First-principles data

H at the 70° (10 -6 -4 1)/(8 -6 -2 -9) asymmetric GB in hcp Ru, lowest arrangement found, 7.94 solute atoms per nm² by RPBE (remark: not checked against measurements; the solute changed the boundary's structure; a lower structure may exist) => Ē_seg per solute atom from the most stable bulk Ru site, negative if bound -0.32 eV